At the LAK on r2SCAN geometries level, a Ga atom (bonded to 5 O; to 4 O without the defect; 3.60 Å from the defect) at an O vacancy (charge 0; the missing O was bonded to 2 Ga and 1 Zn; nearest metals Zn at 1.4 Å, Ga at 1.6 Å, Ga at 2.6 Å, Ga at 3.2 Å and Zn at 3.5 Å) in amorphous InGaZnO₄ quenched at 3 K/ps (remark: such values missed their lab check; a learned potential made the glass) shows a quadrupole interaction constant C_Q of the ⁷¹Ga nucleus of 18.7 MHz.